{"compound": "Y-substituted polar orthorhombic HfO₂ with Y on 6.25% of cation sites, having compensating vacancies on 1.56% and uncompensated vacancies on 1.56% of its O sites", "system": "σ = 0, Hf₃₀Y₂O₆₂ SQS (one configuration), lowest path found for P reversal of 32 f.u., no constraint on the path", "method": "DFT-LDA", "remark": "not checked against measurements; a path that begins at a vacancy wasn't tried", "ΔEsw (switching barrier) [meV per formula unit]": 47.7}
{"compound": "S adatom defect in free-standing monolayer WSe₂ (2H phase)", "method": "rev-vdW-DF2", "remark": "the same atoms are lower as another defect; such values missed their lab check", "(0/-) acceptor level above the valence band [eV]": 1.84, "(0/-) acceptor level below the conduction band [eV]": -0.24, "Fermi-level position of the 0/-1 charge-state transition, with the vacuum level as zero [eV]": -3.47}
{"compound": "substrate-free ZrO₂ film with a thickness of 4 cation layers, cut parallel to the (011) plane of the polar Pca21 crystal", "system": "bulk polarization along c, pristine surfaces, named by the polarization of the unrelaxed slab", "method": "r²SCAN+rVV10", "remark": "not checked against measurements", "parent-crystal ΔE vs. bulk monoclinic (P21/c) [meV per cation]": 34.8}
{"compound": "GaN", "system": "Nb-on-Ga substitution (Nb_{Ga}), defects of charge +2, no scattering by free electrons or holes, mean over crystal directions", "method": "HSE06 (partly with r²SCAN force constants) + T-matrix and Boltzmann transport", "remark": "the same calculation in r2SCAN missed its lab check on dopants that give free carriers; the defect's scattering is probably a little low; from a small supercell, whose images affect the defect strongly", "defect concentration at which κ_latt(300 K) is 10% below its defect-free value [cm^-3]": 1.5e+19, "defect concentration at which κ_latt(300 K) is 50% below its defect-free value [cm^-3]": 2.3e+20}
{"compound": "amorphous InGaZnO4 of low density (5.24 g/cm³)", "system": "O atom (bonded to 1 In, 1 Ga and 2 Zn; 3.87 Å from the defect) at interstitial H (charge +1; as a hydroxyl; nearest metals Zn at 2.7 Å, Zn at 2.7 Å, Zn at 2.7 Å, Zn at 3.5 Å and In at 3.8 Å)", "method": "LAK on r²SCAN geometries", "remark": "such values missed their lab check; a learned potential made the glass; the sign means little, as η is near 1", "¹⁷O quadrupole coupling constant (C_Q) [MHz]": -2.89}
{"compound": "gaseous Ta(NtBu)(OtBu)3", "method": "PBE0-D3(BJ)", "distance from the central Ta to the ligand N atom [Å]": 1.774, "distance from the central Ta to the ligand O atom [Å]": 1.893, "IAO charge on the central Ta [e]": 1.60, "q(Ta) of the central atom from Bader analysis [e]": 2.76}
{"compound": "manganese–palladium neutral-atom pair in isolation", "system": "lowest electronic state found, unrestricted calculation", "method": "scalar-relativistic MP2", "remark": "unlike r2SCAN's", "net number of unpaired spins at a separation of 1.4 Å": 1}
{"compound": "cubic Cu", "space_group": "Fm-3m", "system": "self-supporting film (orientation (110), thickness 1.77 nm), 14 atomic layers thick, [001] transport direction, T = 300 K", "method": "PBEsol on rescaled r²SCAN geometries", "remark": "not checked against measurements", "width-normalised ballistic conductance for a chemical potential shift of -0.2 eV [G₀/nm]": 21.5, "width-normalised ballistic conductance for a chemical potential shift of -0.1 eV [G₀/nm]": 21.7, "width-normalised ballistic conductance for a chemical potential shift of +0.1 eV [G₀/nm]": 22.8, "width-normalised ballistic conductance for a chemical potential shift of +0.2 eV [G₀/nm]": 22.9}
{"compound": "monoclinic HfZrO₄", "space_group": "Pc", "system": "Ga-vacancy pair (Ga_{Hf}–Vac_{O}), ordered phase of the alloy, minimum-energy defect configuration at each q", "method": "HSE", "remark": "the supercell may bias an open shell's anisotropy; not checked against measurements", "shift of the defect formation energy on -1.5% hydrostatic volume change, q = +2, Fermi level pinned at the valence band maximum [meV]": -62, "shift of the defect formation energy on +1.5% hydrostatic volume change, q = +2, Fermi level pinned at the valence band maximum [meV]": 31, "change in defect formation energy at -2% biaxial strain in the (001) plane for charge state +2, with the Fermi level at the VBM [meV]": -249, "change in defect formation energy at +2% biaxial strain in the (001) plane for charge state +2, with the Fermi level at the VBM [meV]": 67, "ΔEf (q = +2, EF = E_VBM) at -1% strain under uniaxial stress along [100] [meV]": -4, "ΔEf (q = +2, EF = E_VBM) at +1% strain under uniaxial stress along [100] [meV]": -13}
{"compound": "pristine Mo(110)", "system": "reaction [CH3S]* + Mo(CO)6 → [CH3S]Mo(CO)5* + CO at a full inhibitor layer of methanethiol (bound by MeSH → CH3S* + ½ H2; 7.8 per nm²), less one molecule per cell,, 10 Pa gas pressure, 1.54 nm² cell", "method": "transition-state theory on r²SCAN+rVV10", "remark": "not checked against measurements; an upper limit; from a constrained structure, not a true saddle; the top may be a constrained point on the way into the layer; with estimated vibrations", "Arrhenius activation energy of the surface reaction starting from the adsorbed state at 250 °C [eV]": 0.91, "log₁₀ of the Arrhenius prefactor for the surface reaction starting from the adsorbed state, in s⁻¹, at 250 °C": 9.0, "lg(k/s⁻¹) for the reaction starting from the adsorbed state, 250 °C": 0.2, "log10 of the rate constant of the reverse reaction in s⁻¹ at 250 °C": 6.6, "log10 of the probability of reaction per gas-surface collision at 250 °C": -12.6}
{"compound": "OH/Si(111) (1 ML, atop)", "system": "surface O atom (bonded to Si, and to Hf of the adsorbate; 0.1 Å below the adsorbate-free surface's top heavy atom) beside the adsorbed product of the step O-H* + HfCl4 → O-HfCl3* + HCl, θ = 0.87 nm⁻²", "method": "r²SCAN+rVV10", "remark": "an idealized termination; the product may have lower forms", "d_O-Si [Å]": 1.65, "oxygen–hafnium bond distance to the adsorbate [Å]": 1.96}
{"compound": "gaseous PhPO3H2", "system": "name: phenylphosphonic acid", "method": "ωB97M-V//ωB97X-D3(BJ)", "remark": "the ion is at best metastable", "proportion of C 2p character in the extra electron's orbital in the optimised anion structure [%]": 86, "proportion of P 3p character in the extra electron's orbital in the optimised anion structure [%]": 5, "proportion of O 2p character in the extra electron's orbital in the optimised anion structure [%]": 4, "share of the attached electron's orbital in the relaxed anion not accounted for by the isolated atoms' occupied shells [%]": 5, "√⟨r²⟩ of the excess-electron orbital at the anion's equilibrium structure [Å]": 2.2}